DFT results

DFT-r2SCAN run on V_O containing one H in amorphous In_4Sn_1Zn_1O_x, -1 charge state, H–In bond lengths 1.90 Å and 2.27 Å, shortest H···O distance 2.57 Å (remark: a learned potential made the glass; this method's wavenumbers just missed their lab check) finished: highest harmonic wavenumber of H = 1132 1/cm, Bader net charge on hydrogen = -0.47 e
DFT-r2SCAN run on a-In-Ga-Mg-O (In:Ga:Mg = 1:1:1) containing an H_i defect, -1 charge state, H–In bond lengths 1.91 Å and 1.95 Å, shortest H···O distance 2.66 Å (remark: a learned potential made the glass; this method's wavenumbers just missed their lab check) finished: highest harmonic wavenumber of H = 1473 1/cm, Bader net charge on hydrogen = -0.49 e